Calculated properties

TiWO4 (No. 65), +1% [010] uniaxial strain by DFT (PBE) → longest distance from O to its first shell of neighbours 2.044 Å, mean transverse strain -0.174 %
Mg3Al3InSc2O12 (No. 8), under biaxial strain of +1% in the (001) plane by r2SCAN meta-GGA → longest distance from O to its first shell of neighbours 2.194 Å, strain normal to the (001) plane -0.864 %
ordered Sn0.25Ge0.25Si0.5O2 (No. 44), under biaxial strain of +1% in the (001) plane by DFT (PBEsol) → longest distance from O to its first shell of neighbours 2.026 Å, strain normal to the (001) plane -0.547 %
AlGa2LuO6 (No. 8), under biaxial strain of -1.5% in the (001) plane by DFT (PBE) → longest distance from O to its first shell of neighbours 2.225 Å, strain normal to the (001) plane 0.885 %
ordered ScTa0.5Nb0.5O4 (No. 3), -1.5% [001] uniaxial strain by r2SCAN meta-GGA → longest distance from O to its first shell of neighbours 2.208 Å, mean transverse strain 0.462 %
ordered Sn0.25Ge0.75O2 (No. 12), under biaxial strain of +0.5% in the (001) plane by DFT (PBE) → longest distance from O to its first shell of neighbours 2.080 Å, strain normal to the (001) plane -0.561 %
TiSi2O6 (C222) by DFT-LDA → longest distance from O to its first shell of neighbours 1.790 Å
Hf3GeO8 (No. 65), at 6 gigapascals by r2SCAN meta-GGA → longest distance from O to its first shell of neighbours 2.526 Å, change in volume -2.155 %
BaSrZr2O6 (Amm2) by DFT (PBEsol) → longest distance from O to its first shell of neighbours 2.106 Å
In2PO5 (No. 2), under biaxial strain of -1% in the (001) plane by DFT (PBEsol) → longest distance from O to its first shell of neighbours 2.253 Å, strain normal to the (001) plane 0.767 %
cotunnite HfO2 (Pnma), at 3 GPa by DFT (PBE) → longest distance from O to its first shell of neighbours 2.271 Å, change in volume -1.282 %
NbLuO4 (No. 13), under biaxial strain of -0.75% in the (001) plane by r2SCAN meta-GGA → longest distance from O to its first shell of neighbours 1.948 Å, strain normal to the (001) plane 0.572 %
W2MoO9 (Cmmm), -2% uniaxial strain along [010] by DFT (PBEsol) → longest distance from O to its first shell of neighbours 1.915 Å, mean transverse strain 0.281 %
PdLi2O2 (No. 71), under biaxial strain of +1% in the (100) plane by DFT (PBE) → longest distance from O to its first shell of neighbours 2.063 Å, strain normal to the (100) plane -0.503 %
baddeleyite-type TaNO, +0.75% [100] uniaxial strain by DFT-LDA → longest distance from O to its first shell of neighbours 2.134 Å, mean transverse strain -0.196 %
NbTa2TiO8 (No. 71), at 4 gigapascals by r2SCAN meta-GGA → longest distance from O to its first shell of neighbours 2.054 Å, change in volume -1.561 %
MgSO4 (Cmcm) by DFT (PBEsol) → longest distance from O to its first shell of neighbours 1.506 Å
LiAg3O2 (Ibam), +2% biaxial strain in the (001) plane by DFT (PBE) → longest distance from O to its first shell of neighbours 2.168 Å, strain normal to the (001) plane -1.221 %
SnSiO4 (P21), +3% uniaxial strain along [010] by DFT (PBE) → longest distance from O to its first shell of neighbours 1.991 Å
TiO2-II (Pbcn), +2% biaxial strain in the (100) plane by DFT-LDA → longest distance from O to its first shell of neighbours 2.065 Å, strain normal to the (100) plane -2.219 %
NbTi3O8 (Pmm2) by DFT (PBEsol) → longest distance from O to its first shell of neighbours 2.035 Å
gamma-Y2Si2O7, under biaxial strain of -0.75% in the (001) plane by DFT (PBEsol) → longest distance from O to its first shell of neighbours 1.644 Å, strain normal to the (001) plane 0.784 %
HfZrO4 (Pc), at 12 GPa by r2SCAN meta-GGA → longest distance from O to its first shell of neighbours 2.200 Å, change in volume -6.933 %
InGa2AlO6 (Cm), -1.5% biaxial strain in the (010) plane by DFT (PBEsol) → longest distance from O to its first shell of neighbours 2.143 Å, strain normal to the (010) plane 0.957 %
WMoO6 (P21), +2% biaxial strain in the (001) plane by DFT (PBEsol) → longest distance from O to its first shell of neighbours 2.105 Å, strain normal to the (001) plane -0.328 %
ordered Hf0.25Zr0.5Ti0.25O2 (No. 25), at 6 gigapascals by DFT (PBEsol) → longest distance from O to its first shell of neighbours 2.595 Å, change in volume -2.185 %
Ta2O5 (No. 65), at 7.5 gigapascals by DFT (PBEsol) → longest distance from O to its first shell of neighbours 2.173 Å, change in volume -3.018 %
InGaScAlO6 (Cm), -1.5% uniaxial strain along [010] by DFT (PBEsol) → longest distance from O to its first shell of neighbours 2.144 Å, mean transverse strain 0.342 %
CuMnO2 (P-1), at 5 GPa by DFT (PBEsol) → longest distance from O to its first shell of neighbours 1.920 Å, change in volume -4.258 %
Li4InVO6 (Cm), -1% biaxial strain in the (001) plane by DFT (PBEsol) → longest distance from O to its first shell of neighbours 1.964 Å, strain normal to the (001) plane 1.129 %
BiSbO4 (No. 65) by DFT (PBE) → longest distance from O to its first shell of neighbours 2.107 Å
MgLa2TiO6 (P21/c), +1% uniaxial strain along [100] by DFT (PBE) → longest distance from O to its first shell of neighbours 2.109 Å, mean transverse strain -0.309 %